Computed values

rev-vdW-DF2 run on Mo adatom on free-standing monolayer 2H-MoSe2 (remark: the same atoms are lower as another defect; not checked against measurements) finished: binding energy of the free neutral atom to the sheet (positive if bound) = 1.15 eV
transition-state theory on rev-vdW-DF2//r2SCAN+rVV10 run on Si(100)-(2×1), with one H on each dimer atom, pyridine adsorbed, 1.18 nm² cell, gas at 10 Pa (remark: not checked against measurements) finished: log10 of the equilibrium fractional coverage of the molecular (non-dissociated) precursor state at 250 °C, ignoring its reactions = -9.7
r2SCAN ΔSCF run on h-BN in P63/mmc, C on N's site, at the measured lattice, charge -1, atom: N with 3 B at 1.42 to 1.47 Å, 2.5 Å from the defect (remark: such values missed their lab check) finished: binding-energy shift of the N 1s photoemission peak from its position in the defect-free material = -1.32 eV, initial-state contribution to the N 1s core-level shift relative to the perfect crystal = -1.25 eV, final-state relaxation contribution to the N 1s BE shift from the perfect-lattice value = -0.07 eV
HSE06 hybrid DFT run on beta-Si3N4, manganese incorporated on the silicon sublattice, charge 0, spin 3/2, about Cs symmetry, nucleus: Si with 4 N at 1.72 to 1.74 Å, 3.07 Å from the atom with the most spin finished: Voronoi spin population of the atom = 0.009 electrons, atomic s spin population ρ_s (PAW sphere) = 0.001 electrons, p-orbital spin population in the atom's PAW sphere = 0.003 electrons, d-orbital spin population in the atom's PAW sphere = 0.002 electrons
RPBE run on cluster of 4 Au atoms on TiN(111) where the next N layer is replaced in full by NH, most stable structure located, not reacted with the substrate (remark: the same calculation in r2SCAN+rVV10 missed its lab check; a larger cell may hold a lower, longer shape; a cluster came too near its periodic image; an idealized termination) finished: island binding energy per atom with respect to well-separated adatoms (> 0 if bound) = 0.43 eV, energy required to detach a single atom from the cluster onto the bare surface as an isolated adatom = 0.24 eV, energy per atom above the bulk-metal reference = 0.89 eV, binding energy per atom relative to free atoms (positive = bound) = 1.56 eV, energy required to break up into separate 2- and 2-atom clusters on the surface = 0.93 eV
rev-vdW-DF2 run on on Ru(0001), the step SiH2OC(CH3)(CHC(CH3)(O))(a) → acac(a) + SiH2(a), acac: acetylacetonate (remark: not checked against measurements) finished: ΔE_r (each adsorbed species calculated separately) = -0.01 eV
r2SCAN meta-GGA run on an extra Ga atom in organosilicate glass (SiCOH) with one methyl group to each Si, charge +2, mean over cells' lowest sites (remark: this method missed its lab check; the glass is a bond-switching model) finished: nearest-neighbour distance from Ga = 2.00 Å
HSE06 on r2SCAN geometries run on melt-quenched amorphous InGaZnO4 (quench rate 270 K/ps), O atom (bonded to 3 Ga at 1.83 to 1.95 Å), defect-free, melt-quenched sample 5 (remark: such values missed their lab check; a learned potential made the glass) finished: ¹⁷O QCC (C_Q) = 3.76 MHz
r2SCAN+rVV10 run on wz-GaN:Li,Nb with 8.33% Li and 8.33% Nb as percentages of all cation sites, zero pressure, one Ga40Li4Nb4N48 SQS finished: mean Z* of Ga normal to the c axis = 2.70 e, mean transverse (Born) effective charge Z*_T of Ga for displacement and polarization along c = 2.84 e, mean Z* of Li normal to the c axis = 0.95 e, mean transverse (Born) effective charge Z*_T of Li for displacement and polarization along c = 1.16 e, mean Z* of Nb normal to the c axis = 4.22 e, mean transverse (Born) effective charge Z*_T of Nb for displacement and polarization along c = 4.86 e
RPBE//rev-vdW-DF2 run on Ni(dmap)2 adsorbed on Ni-terminated δ-Ni2Si(100) (axes b < a < c) precovered with 5.1 I per nm², 1.57 nm² cell, dmap: 1-dimethylamino-2-propoxide (remark: the same calculation in rev-vdW-DF2 missed its lab check on clean surfaces) finished: chemisorption or physisorption energy (negative if bound) = 0.03 eV
ωB97M-V//ωB97X-D3(BJ) run on gas-phase dissociation InMe2(GeH3)⁺ → InMe(GeH3)⁺ + CH3 (remark: not checked against measurements) finished: fragmentation energy at 0 K = 0.72 eV
r2SCAN+rVV10 run on amorphous SiO2 surface model (OH coverage = 4.1 nm⁻²), gain peak (mostly the O-H stretch of weakly hydrogen-bonded OH bonded to Si) in the infrared difference spectrum (after less before, reacting groups only, field normal to the surface, 20 cm-1 line width) of the step O-H* + SiH2I2 → O-SiH2I* + HI, computational cell 1.5 nm² in area (remark: such values missed their lab check in r2SCAN+rVV10; one small patch, and a learned potential made the glass; the product may have lower forms) finished: harm. freq. = 3634 1/cm
LDA + Kubo-Greenwood on PBEsol geometries run on PtAl in #198, vacancies created by randomly removing Pt atoms, 6.2 defects per 100 lattice sites, i.e. 12% of the Pt sublattice, static lattice, directionally averaged (remark: not checked against measurements; the host has few or slow carriers, so it may be off severalfold; spin-orbit coupling, which is left out, would probably raise it) finished: residual (zero-temperature) resistivity = 120 μΩ cm, specific residual resistivity of the defects ρ_0/c = 19 μΩ cm per % of sites
transition-state theory on rev-vdW-DF2//r2SCAN+rVV10 (no better than guessing on published processes) run on amorphous Si3N4 surface with 4.3 NH2 and 4.3 NH groups per nm², as against an amorphous SiO2 surface with 4.1 OH groups per nm², initial uptake of dicarbonyl(cyclopentadienyl)(ethyl)ruthenium with no inhibitor, 10 Pa precursor partial pressure (remark: this method missed its lab check on sticking probabilities; first steps on ideal surfaces, not a film's selectivity; one patch of a glass that a learned potential made; the slab has a lower form; this approach missed its lab check on selectivity; uptake on SiO2 is rough) finished: base-10 logarithm of the uptake rate on Si3N4 normalized to that on SiO2 at 150 °C = -5.8
RPBE on rescaled rev-vdW-DF2 geometries run on substitutional Mo at the Ru site 4.2 Å below the Ru/Si-terminated (110) surface of CsCl-type RuSi (remark: the same calculation in rev-vdW-DF2 missed its lab check on pure metals) finished: formation energy of substitutional Mo on the Ru site (referenced to the elemental solids) = 1.11 eV
HSE06 on r2SCAN geometries run on AlAs in #216, Ti substituting for Al at the (110) antiphase boundary, laterally displaced from the ideal structure, net charge +1 e (e > 0) (remark: not checked against measurements) finished: segregation energy at the site closest to the fault plane (negative = bound) = 0.282 eV, minimum segregation energy among sites near the fault, negative if attractive = -0.067 eV